First-principles data

At the HSE12 level, CdAg₂SiTe₄ (space group I-42m) shows a calculated VBM–CBM gap of 1.40 eV. At the HSE06 level, ordered Sn₀.₅Ge₀.₅Se₀.₅Te₀.₅ (space group R3m) (at 1 GPa) shows a calculated VBM–CBM gap of 0.61 eV. According to HSE12, BaGaSi (barium gallium silicide) (space group P-6m2) has a calculated VBM–CBM gap of 0.00 eV. At the DSH level, ordered Mg₀.₅Zn₀.₅O (space group P-4m2) (at 1.5 GPa) shows a calculated VBM–CBM gap of 5.14 eV. In the lab, Mg0.5Zn0.5O (alloy) shows a band gap of 4.5 eV (film, metastable solid solution).